DFT results

Q: What does PBEsol ΔSCF on HSE06 geometries give for a Hf atom (bonded to 6 O at 2.06 to 2.29 Å; 0.0 Å from the defect's centre; 2.0 Å into the amorphous HfO2 from the interface) at a regular Hf atom (as a self-trapping site) (charge -1; spin moment 1 μB; 2.0 Å into the amorphous HfO2 from the interface) in a stack of amorphous HfO2 on amorphous SiO2 (remark: atoms' shifts narrowly missed their lab check; one small model of the interface; the mean of any spin-split line; includes a wider rearrangement of the stack; the frozen core made Hf's shifts 21% too large in test molecules)?
A: The Hf 4f XPS peak shift toward higher binding energy from the average position inside the amorphous HfO2 before the defect is introduced is -0.73 eV.

Task: estimate the HSE06 ΔSCF on r²SCAN geometries result for the S(O)-H(i) associate in m-HfO2 (charge -1, on the O site with 3 Hf at 2.04 to 2.14 Å, atom: Hf with 1 H at 1.91 Å, 6 O at 2.04 to 2.38 Å and 1 S at 2.38 Å, 1.9 Å from the defect) (remark: such values missed their lab check, which had only other elements; the frozen core may make Hf's shifts 10 to 20% too large).
Answer: Hf 4f XPS chemical shift relative to the defect-free host -1.06 eV

Q: What does PBEsol ΔSCF on HSE06 geometries give for a Hf atom (bonded to 6 O at 1.90 to 2.28 Å; 2.0 Å from the defect's centre; 0.4 Å into the amorphous HfO2 from the interface) at an O vacancy (charge +2; 0.5 Å into the amorphous Al2O3 from the interface) in a stack of amorphous HfO2 on amorphous Al2O3 (remark: atoms' shifts narrowly missed their lab check; one small model of the interface; includes a wider rearrangement of the stack; the frozen core made Hf's shifts 21% too large in test molecules)?
A: The Hf 4f XPS peak shift toward higher binding energy from the average position inside the amorphous HfO2 before the defect is introduced is 0.55 eV, the Hf 4f initial-state shift with respect to the average binding energy in the interior of the amorphous HfO2 without the defect is 0.40 eV and the final-state term in ΔEB(Hf 4f), taking the interior mean of the defect-free amorphous HfO2 as zero is 0.15 eV.

Q: What does PBEsol ΔSCF on r²SCAN geometries give for the point defect Au(Hf) in monoclinic HfO4Zr (space group Pc) (polar orthorhombic phase, Hf and Zr in alternate (001) planes, charge -1, atom: Hf with 8 O at 2.03 to 2.48 Å, 4.8 Å from the defect) (remark: such values missed their lab check, which had only other elements; the frozen core may make Hf's shifts 10 to 20% too large)?
A: The Hf 4f XPS chemical shift relative to the defect-free host is -0.14 eV.